{"formula": "orthorhombic AlGaNi", "sg": "Amm2", "xc": "PBEsol", "lowest optical phonon at the zone centre (negative if imaginary) [cm⁻¹]": 86.74}
{"formula": "Ti2Mo2Rh", "sg": "I4/mmm", "xc": "PBEsol", "lowest optical phonon at the zone centre (negative if imaginary) [cm⁻¹]": 125.4, "resistivity from phonons at 300 K (in the basal plane) [μΩ cm]": 10.55, "resistivity from phonons at 300 K (along c) [μΩ cm]": 40.07, "electron-phonon coupling constant λ": 0.216, "electrons' mean free path at 300 K [nm]": 13.37}